Simulation summary

BaSrHf2O6 (space group P4/mmm) by SevenNet-0 (machine-learned potential) -> V/N 15 Å3/atom
HfZrO4 (space group C2/m), C2/m order with 25% unlike pairs by PET-OMAD-S (machine-learned potential) -> V/N 14 Å3/atom